Calculated properties

Within HSE06, hafnium zirconium nickel silicide (HfZrNi2Si4) in P4mm, No. 99 (at p = 2 GPa) is found to have an electronic density of states near the Fermi level (within about 0.2 eV) of 0.408 states/eV per atom.